Simulation summary

We ran PBEsol+U on MgZnSc2Al2O8 in Imm2 (remark: doubtful: it includes the strain energy of another functional's geometry) and found that its mixing enthalpy with respect to F$\bar{4}$3m MgZnAl$_4$O$_8$ and F$\bar{4}$3m MgZnSc$_4$O$_8$ is 45.99 meV/atom.